{"compound": "gas-phase protolysis Ir(CH2CHCHCH2)Cp + HCl → Ir(CH2CHCHCH2)Cl + CpH", "method": "PBE0-D3(BJ)//ωB97X-D3(BJ)", "remark": "the same calculation in ωB97M-V missed its lab check on transition metals' reaction enthalpies", "ΔH_r(T = 298 K) [kJ/mol]": 108.1}
{"compound": "hexagonal lanthanum sesquioxide", "space_group": "P3̄m1, trigonal", "system": "point defect Bi_La, total magnetization (μB): 0 for q = 0, 1 for q = -1, metastable minimum for q = 0", "method": "HISS", "remark": "one charge is never the lowest (negative U); the host also self-traps holes; such values missed their lab check", "emission linewidth at 0 K for hole capture by the -1 charge state [eV]": 0.47}
{"compound": "Si₀.₅Ge₀.₅(100)(2×1) with two Cl per dimer (one on each atom)", "system": "etch step H(g) → H (on the site's neighbour Ge), with the surface's Si-Ge parted (the first reaction of H• near the Si-Ge back bond of (*Ge)2SiCl2; once the site has reacted with 1 Cl2), near the site: one Ge that starts bonded to Si at 2.37, Si at 2.39, Si at 2.42 and Ge at 2.47 Å, 1.22 nm² cell", "method": "r2SCAN+rVV10", "remark": "includes the strain of a crowded layer; one random arrangement of the alloy; the saddle may be that of another motion", "Ge-H distance at the transition state (a bond that the reaction forms) [Å]": 3.71, "lower bound on the magnitude of the TS imaginary frequency [cm^-1]": 215}
{"compound": "amorphous In-Ga-Zn oxide (In:Ga:Zn = 2:1:3)", "system": "O atom (bonded to 2 In, 1 Ga and 1 Zn at 1.87 to 2.25 Å), defect-free, quenched sample 5", "method": "r2SCAN with semicore states", "remark": "such values missed their lab check; a learned potential made the glass", "nuclear quadrupole coupling constant C_Q of ¹⁷O [MHz]": 3.15}
{"compound": "wurtzite zinc monoxide", "space_group": "P6₃mc, hexagonal", "system": "point defect Te_O, charge-state-specific ground-state geometry", "method": "hybrid DFT (HSE06)", "remark": "not checked against measurements", "relaxation volume of the defect with charge 0 [Å^3]": 21.6, "formation energy sensitivity to equibiaxial tensile strain in the (001) plane for the defect with charge 0, ∂E_form/∂ε [meV/%]": -205, "strain coefficient of the formation energy for uniaxial stress along [100], tension positive, charge state q = 0 [meV/%]": -58}
{"compound": "a-InGaZnO₄ terminated by OH at an areal density of 6.9 nm⁻²", "system": "band of the Si-H stretch of SiH2 bonded to two O (the higher in wavenumber of 2 such; one mode per cell) at the reacting site after the step O-H* + O-SiH2(NEt2)* → (O)2SiH2* + HNEt2 (earlier: SiH2(NEt2)2 binds at O-H and loses NEt2 as HNEt2), 1.2 nm² surface cell", "method": "r2SCAN+rVV10", "remark": "one small patch, and a learned potential made the glass; the product may have lower forms", "mean bond distance of the stretching bonds [angstrom]": 1.483, "k_∥ (Cartesian, interatomic, along the bond) [eV/Å²]": 16.4}
{"compound": "gas-phase dissociative electron attachment e⁻ + AcOtBu → (CH3)3COCO⁻ + CH3", "system": "parent molecule: tert-butyl acetate", "method": "CCSD(T)//ωB97X-D3(BJ)", "remark": "not checked against measurements", "0 K thermochemical limit for the reaction [eV]": 2.55}
{"compound": "dinickel silicide (Ni₂Si)", "space_group": "Pnma, orthorhombic", "system": "silver impurity atoms dissolved, element-rich limits at μ_i = μ_i(pure element) or where a vacancy formation energy reaches zero, other compounds neglected", "method": "RPBE on r2SCAN geometries", "remark": "not checked against measurements; the whole cell distorts, so it may depend on the cell's size; this route is in doubt", "activation energy for interstitial diffusion at equilibrium under Ni-rich conditions, referenced to the most stable site [eV]": 4.83, "activation energy for interstitial diffusion at equilibrium under Si-rich conditions, referenced to the most stable site [eV]": 4.45}
{"compound": "gas-phase dissociative ionization e⁻ + Mg(iPr)2 → Mg(iPr)⁺ + iPr + 2 e⁻", "method": "r2SCAN-D4//ωB97X-D3(BJ)", "remark": "not checked against measurements", "0 K thermochemical limit for the reaction [eV]": 8.11}
{"compound": "β-trisilicon tetranitride", "system": "B_Si-P_Si, charge +1, C1 symmetry, local vibrational mode: the 2nd highest of 2 found about its light atoms, in a phonon gap", "method": "DFT (r2SCAN)", "remark": "the defect has a further local mode, which wasn't calculated; may lie within the host's longitudinal optical band", "modal KE fraction (N neighbour, 1.57 Å from defect B)": 0.05, "modal KE fraction (N neighbour, 1.67 Å from defect P)": 0.05}
{"compound": "scandium trialuminide (Al₃Sc)", "space_group": "Pm3̄m, cubic", "system": "Ag randomly substituted for Al, c = 2.9/100 per lattice site, or 4% relative to Al sites only", "method": "DFT (PBEsol)", "crystal density [g/cm³]": 3.32, "volume dilatation referred to a perfect lattice of as many sites (uncertain by no less than 0.5 percentage points) [%]": 0.0}
{"compound": "amorphous In-Ga oxide (In:Ga = 2:1)", "system": "O atom (bonded to 2 In and 1 Ga; 2.02 Å from the defect) at interstitial H (charge -1; as a hydroxyl; nearest metals In at 2.8 Å, In at 2.9 Å, Ga at 2.9 Å, In at 3.0 Å and In at 3.1 Å)", "method": "HSE06 on r2SCAN geometries", "remark": "such values missed their lab check; a learned potential made the glass; metals trap two of the electrons, and in HSE06 such forms are almost never as stable as charge +1; includes a lasting rearrangement of the glass", "nuclear quadrupole coupling constant C_Q of ¹⁷O [MHz]": 4.27}
{"compound": "tantalum monophosphide (TaP)", "space_group": "I4₁md, tetragonal", "system": "freestanding 0.57-nm-thick (001)-oriented thin film, 4 atomic planes, different top and bottom terminations (top: Ta), ordered array of 9 F adatoms per nm² on the upper surface, at 300 K, current flow in the better-conducting in-plane ⟨100⟩ direction", "method": "RPBE on rescaled r2SCAN geometries", "remark": "not checked against measurements", "ballistic conductance per unit width G/W [G₀/nm]": 5.60, "ballistic conductance per unit cross-sectional area [×10¹⁵ S/m²]": 0.756, "ballistic conductance per unit area relative to bulk": 15.0, "CRTA conductivity divided by the bulk value at identical τ": 12.7}
{"compound": "β-ZrF4(100)", "system": "ligand transfer F* + Ga(NMe2)3 → NMe2* + GaF(NMe2)2, which hands NMe2 to a top Zr atom (originally bonded to 6 F), 1.54 nm² cell", "method": "transition-state theory on r2SCAN+rVV10", "remark": "this method missed its lab check on barriers; a lower path may exist; the products lie above the transition state", "log10 k_ads→TS (s⁻¹) at 150 °C, adsorbed state as reactant": 5.2, "log10 k_ads→TS (s⁻¹) at 250 °C, adsorbed state as reactant": 6.6, "log10 k_ads→TS (s⁻¹) at 350 °C, adsorbed state as reactant": 7.6}
{"compound": "rutile tin(IV) oxide", "system": "Zn_Sn-Zn_Sn, charge -3, spin 1/2, about Cs symmetry, nucleus: Zn with 6 O at 2.05 to 2.21 Å, part of the defect, 2.21 Å from the atom with the most spin", "method": "DD-PBE0 on HSE06 geometries", "remark": "the isotropic part lacks core polarization", "⁶⁷Zn isotropic hyperfine interaction A_iso [MHz]": -7.68, "axial hyperfine parameter b(⁶⁷Zn) (where A∥ = a + 2b) [MHz]": -0.33}
{"compound": "wurtzite aluminium nitride", "space_group": "P6₃mc, hexagonal", "system": "Hf_Al-Mg_Al, charge -1, spin 1/2, about Cs symmetry, nucleus: Al with 4 N at 1.87 to 1.91 Å, 3.25 Å from the atom with the most spin", "method": "r2SCAN on HSE06 geometries", "remark": "the isotropic part lacks core polarization", "²⁷Al isotropic hyperfine coupling constant [MHz]": 40.3, "²⁷Al dipolar hyperfine coupling b (A_∥ = a_iso + 2b) [MHz]": 1.74}
{"compound": "zinc-blende gallium monoarsenide", "system": "point defect Znᵢ, net charge: +1, unpaired electrons: 1, free-carrier scattering omitted", "method": "PBEsol (partly with r2SCAN force constants) + T-matrix and Boltzmann transport", "remark": "the same calculation in r2SCAN missed its lab check on dopants that give free carriers; the defect's scattering is probably a little low; leaves out scattering by the defect's spin or reorientation; from a small supercell, whose images affect the defect strongly", "κ_L at 300 K with 1 × 10¹⁷ defects/cm³ [W/(m K)]": 35.9, "κ_lat(300 K) at a defect concentration of 1×10¹⁸ cm⁻³ [W/(m K)]": 35.5, "phonon thermal conductivity at 300 K and a defect density of 1 × 10¹⁹ cm⁻³ [W/(m K)]": 32.4, "κ_L at 300 K with 1 × 10²⁰ defects/cm³ [W/(m K)]": 21.8, "lattice thermal conductivity κ_L (300 K, 1e21 defects/cm³) [W/(m K)]": 9.71}
{"compound": "TaI₅ on Al-terminated Al₃Ta(110) with a preadsorbed CH₃CH(CH₂)CH₃ density of 3.6 × 10¹⁴ cm⁻²", "system": "supercell area of 1.4 nm²", "method": "rev-vdW-DF2", "remark": "this method missed its lab check on clean surfaces; the layer rearranges into a higher form than its reference, and a lower one may exist; an adsorbed state may be short-lived; it binds differently on the clean surface", "weakening of adsorption relative to the clean surface (positive if weaker) [eV]": 2.12}
{"compound": "Ti(CH₃)Cl₃(ads) → Ti(CH₂)Cl₃(ads) + H(ads) on TiSi₂(111) (C54 phase, Si termination, I precoverage 5.9 nm⁻²)", "system": "supercell area of 1.36 nm²", "method": "optB88-vdW//rev-vdW-DF2", "remark": "the same calculation in rev-vdW-DF2 missed its lab check on clean surfaces' barriers; an adsorbed state may be short-lived; the layer has a lower arrangement that the search missed; the surface itself rearranges", "forward barrier E_a,fwd, referenced to the adsorbed reactant [eV]": 1.94}
{"compound": "H-covered In₀.₅Ga₀.₅P(001)-2×2", "system": "reaction Ga(C2H5)3(g) + H* → Ga(C2H5)2* + C2H6(g) (exchange with a surface group; the molecule's C atom bonds to the surface group's H atom, and the rest of the molecule stays on the surface) at a surface P atom, one H atom per surface dimer, 1.28 nm² supercell", "method": "rev-vdW-DF2//r2SCAN+rVV10", "remark": "not checked against measurements; one random arrangement of the alloy", "binding energy before reaction (negative if bound) [eV]": -1.16, "reaction energy from separated reactants to separated products [eV]": -1.19, "energy of reaction from isolated reactants to adsorbed products, before any product desorbs [eV]": -1.47, "desorption energy of the gaseous product [eV]": 0.29}
{"compound": "tungsten hemicarbide (W₂C)", "space_group": "P3̄1m, trigonal", "system": "vanadium impurity atoms dissolved, element-rich limits at μ_i = μ_i(pure element) or where a vacancy formation energy reaches zero, other compounds neglected", "method": "PBEsol on r2SCAN geometries", "remark": "the same calculation in r2SCAN missed its lab check", "Q (V_W mechanism, equilibrium, W-rich, from the most stable site) [eV]": 4.50, "C-rich equilibrium activation enthalpy of diffusion via V_W, with its most stable site as the zero of energy [eV]": 4.39}
{"compound": "ZnO (wurtzite), Na content 8.33% and Al content 8.33% of cation sites", "system": "zero pressure, single Zn₄₀Na₄Al₄O₄₈ SQS realization, uniform (no nucleation or domain walls) switching through the layered hexagonal structure", "method": "r2SCAN+rVV10", "remark": "this method missed its lab check; real films switch at far lower fields", "forward-switching intrinsic E_c, from the steepest gradient of the energy–polarization path [MV/cm]": 14.9, "E_c (intrinsic, max. path slope, backward) [MV/cm]": 15.2}
{"compound": "α-quartz germanium(IV) oxide", "system": "Al_Ge-v_O, charge 0, spin 1/2, about C1 symmetry, nucleus: Ge with 4 O at 1.73 to 1.75 Å, 3.17 Å from the atom with the most spin", "method": "DD-PBE0 on HSE06 geometries", "remark": "the isotropic part lacks core polarization", "isotropic component of the germanium-73 hyperfine tensor [MHz]": -22.0, "anisotropic ⁷³Ge hyperfine coupling constant b (A∥ = a + 2b) [MHz]": -1.09}
{"compound": "a-Ga-Zn-O (cation ratio Ga:Zn = 1:5)", "system": "Zn atom (bonded to 4 O; 2.44 Å from the defect) at interstitial H (charge +1; as a hydroxyl; nearest metals Ga at 2.4 Å, Zn at 2.4 Å, Zn at 2.5 Å, Ga at 2.6 Å and Zn at 2.7 Å)", "method": "DFT (r2SCAN)", "remark": "such values missed their lab check; a learned potential made the glass", "C_Q(⁶⁷Zn) [MHz]": -28.0, "electric-field-gradient (EFG) asymmetry η": 0.85}